formula & symmetry & method & result \\
\hline
NaIrS2 & R3m & PET-MAD-S 1.6 (machine-learned potential) & elastic constant C44 17.07 GPa; Poisson's ratio (Hill average) 0.313; longitudinal speed of sound in a polycrystal 4.217 km/s; transverse speed of sound in a polycrystal 2.198 km/s; elastic Debye temperature 279.1 K \\
SrSnWO6 & P312 & PBEsol & static permittivity 16.6 \\